Calculated properties

Sr2PdPtO6 (P312) was studied in AM05 (remark: doubtful: it includes the strain energy of another functional's geometry), where its formation energy referenced to the P6322 phases of SrPdO3 and SrPtO3 equals -2.395 meV/atom.